Al substituting for Sc at the asymmetric 35.4° grain boundary (1 -4 1)/(-11 -4 5) (Σ27) in L12 Al3Sc, 3.76 antisites per square nanometer, most stable of the structures examined / r²SCAN (remark: not checked against measurements) / mean segregation energy per antisite atom (segregated state minus substitutional state in bulk Al₃Sc) -1.20 eV